We ran r2SCAN on r2SCAN+rVV10 geometries on a polar o-phase (Pca21) ZrO2 (010) film with 6 layers of metal ions and vacuum on both sides (polar axis along c, under +3% biaxial strain, clean surfaces) (remark: not checked against measurements) and found that its energy of the equally strained crystal that it was cut from relative to the bulk monoclinic (P21/c) phase without strain is 103.4 meV per cation.
We ran HSE06 on r2SCAN+rVV10 geometries on a polar o-phase (Pca21) HfO2 (011) film with 8 layers of metal ions and vacuum on both sides (polar axis along c, under -1.5% biaxial strain, clean surfaces labeled by the as-cut polarization) (remark: not checked against measurements) and found that its energy of the equally strained crystal that it was cut from relative to the bulk monoclinic (P21/c) phase without strain is 93.6 meV per cation.
When a free-standing (001) film of 6 cation layers cut from polar orthorhombic (Pca21) Hf0.5Zr0.5O2 (polar axis c, Hf and Zr in alternate planes, at -1.5% biaxial strain, bare, faces named by its polarization as cut) is calculated with HSE06 on r2SCAN+rVV10 geometries (remark: not checked against measurements), the energy of the equally strained crystal that it was cut from relative to the bulk monoclinic (P21/c) phase without strain is 89.3 meV per cation.